{"formula": "InGaZnO4 (amorphous, low density, 4.75 g/cm³)", "case": "Ga atom (bonded to 4 O at 1.83 to 1.90 Å) (the lower in coupling of 2 such), undefected host, quenched structure no. 3", "xc": "HSE06 on r2SCAN geometries", "remark": "such values missed their lab check; a learned potential made the glass", "quadrupole interaction constant C_Q of the ⁷¹Ga nucleus [MHz]": -18.8}